Compound, Space group, Method, Magnetic moment [μ_B/atom]
VMo₂Cr₆, C2/m, r2SCAN meta-GGA, 0.0
Gd₂Cu₂O₂TeS, P4mm, r2SCAN meta-GGA, 0.0
Eu₂TaN₃, Cmc2₁, r2SCAN meta-GGA, 2.3
Ni₃Ir, Pmm2, r2SCAN meta-GGA, 0.7
MnRu₂As, Fm3̄m, r2SCAN meta-GGA, 0.0
Tl₃WI₂Cl₆, P1̄, r2SCAN+U+rVV10, 0.1
TaV₄Mn₅, P4/mmm, r2SCAN meta-GGA, 0.0
Zr₆TiIn₅, P2/m, r2SCAN meta-GGA, 0.0
KV₂(P₂O₇)₂, P1̄, r2SCAN+U, 0.1
Pt₂NiAl, I4/mmm, r2SCAN meta-GGA, 0.2
Ni₉IrGa₂, P4/mmm, r2SCAN meta-GGA, 0.4
K₂CeCoO₄, I4̄, r2SCAN+U, 0.0